First-principles data

According to HSEsol, TiTa$_3$Si$_2$ (Fmm2) ((001)-plane biaxial strain: +1.5%, cell clamped out of plane) has a calculated band gap of 0.0 eV.